First-principles data

Crystal & System & Method & Remark & Reaction energy relative to the gas-phase molecule and the pristine glass (negative = exothermic) [eV] \\
\hline
a-SiCN:H (39 at.% H, Si36N22C28H54) & reaction Si-C + H2 → Si-H + H-C of one molecule with one Si-C bond, at one 1.92 Å bond picked as typical, with the attacked Si bonded to 2 N and 2 C, and the leaving C to 4 Si at angles of 98°, 106° and 108° to the bond & rev-vdW-DF2 on r²SCAN+rVV10 geometries & the same calculation in r2SCAN+rVV10 missed its lab check on reaction energies; the glass is a bond-switching model & 1.32 \\